Simulation summary

| Formula | Symmetry | System | Theory | Remark | Result |
|---|---|---|---|---|---|
| alpha-quartz silica | - | fluorine-for-oxygen substitution paired with an oxygen monovacancy (F_O–V_O), most stable configuration of each charge state | DFT (r2SCAN) | not checked against measurements | relaxation volume in charge state 0 1.2 Å3 |
| silicon carbide (SiC) | P63mc, No. 186 | C_Si substitutional defect at a (0001) double Shockley SF (DSSF) with (6,2) stacking, 4H polytype, Zhdanov stacking sequence running towards the silicon face, in the 0 charge state | r²SCAN (VASP) | - | V_rel (far from the fault) -9.7 Å3 |
| alpha-gallium nitride | - | hydrogen interstitial defect paired with a hydrogen interstitial defect (H_i–H_i), most stable configuration of each charge state | hybrid DFT (HSE06) | not checked against measurements | relaxation volume in charge state 0 4.9 Å3; strain derivative of the formation energy in charge state 0 under tensile biaxial strain in the (001) plane -107 meV/%; strain derivative of the defect formation energy under uniaxial tension along [100], charge state 0 -36 meV/% |
| β-silicon nitride | - | nitrogen monovacancy (V_N), most stable configuration of each charge state | DFT (r2SCAN) | not checked against measurements | trace of the relaxation volume tensor for q = -1, E_F at the VBM -2.6 Å3; V_rel (q = -1, E_F = CBM) -4.9 Å3; ∂E^f/∂ε_biax, (001) plane, tensile ε > 0, q = -1, E_F = VBM 283 meV/%; lowest slope of formation energy vs. tensile strain among defect orientations, uniaxial stress along [100], charge -1, Fermi level at the valence band maximum 17 meV/%; strain coefficient of the formation energy (tension positive) for uniaxial loading along [100] with free lateral relaxation, most positive over orientations, charge -1, Fermi level at E_V 148 meV/% |
| IGZO (InGaZnO4) | P2/m, No. 10 | tin-for-gallium substitution paired with a zinc monovacancy (Sn_Ga–V_Zn), cations ordered, energetically most favourable configuration at each charge | hybrid DFT (HSE06) | not checked against measurements | trace of the relaxation volume tensor for q = -1, E_F at the VBM 6.9 Å3; V_rel (q = -1, E_F = CBM) 3.2 Å3; ∂E^f/∂ε_biax, (001) plane, tensile ε > 0, q = -1, E_F = VBM -137 meV/%; ∂E_form/∂ε for [100] uniaxial loading with free lateral relaxation, tensile strain positive, charge -1, Fermi energy at the VBM -45 meV/% |
| diamond cubic Si | Fd-3m | interstitial Hf, in the lowest form on its migration path | hybrid DFT (HSE06) | the same calculation in r2SCAN missed its lab check | relaxation volume in charge state 0 11.3 Å3 |
| ferroelectric orthorhombic hafnium oxide | - | aluminum-for-hafnium substitution paired with a hydrogen interstitial defect (Al_Hf–H_i), most stable configuration of each charge state | DD-r²SCAN | not checked against measurements | trace of the relaxation volume tensor for q = -2, E_F at the VBM 1.6 Å3; V_rel (q = -2, E_F = CBM) -2.1 Å3; ∂E^f/∂ε_biax, (001) plane, tensile ε > 0, q = -2, E_F = VBM 39 meV/%; ∂E_form/∂ε for [100] uniaxial loading with free lateral relaxation, tensile strain positive, charge -2, Fermi energy at the VBM 8 meV/% |
| beta-gallium oxide | - | calcium interstitial defect (Ca_i), most stable configuration on the diffusion path | DFT-PBEsol | a rival form or path lies close; not checked against measurements | trace of the relaxation volume tensor for q = +2, E_F at the VBM 17.9 Å3; V_rel (q = +2, E_F = CBM) 32.5 Å3 |
| ordered Hf0.5Zr0.5O2 | Pc, No. 7 | hydrogen interstitial defect (H_i), alloy with ordered site occupancies, in the most stable geometry found along its diffusion pathway | DFT (r2SCAN) | a rival form or path lies close; not checked against measurements | trace of the relaxation volume tensor for q = +1, E_F at the VBM 1.7 Å3; V_rel (q = +1, E_F = CBM) 3.8 Å3 |
| cobalt disilicide (CoSi2) | Fm-3m, No. 225 | argon-for-cobalt substitution (Ar_Co) | DFT (r2SCAN) | - | ΔV_rel, 192-site supercell 24.5 Å3; d_min(defect–Si) 2.74 Å; Bader charge of the Ar defect atom -0.21 e |
| scandium trialuminide (Al3Sc) | Pm-3m, No. 221 | fluorine hopping between interstitial positions, at the top of the highest barrier on the 3D diffusion pathway, 3 Al and 2 Sc neighboring F | DFT (r2SCAN) | rough, from a coarse k-mesh | relaxation volume ΔV_rel 13.6 Å3 |
| wurtzite AlN | P63mc | interstitial Cr, in the lowest form on its migration path | DFT-PBEsol | a rival form or path lies close; not checked against measurements | trace of the relaxation volume tensor for q = +3, E_F at the VBM 10.3 Å3; V_rel (q = +3, E_F = CBM) 30.1 Å3 |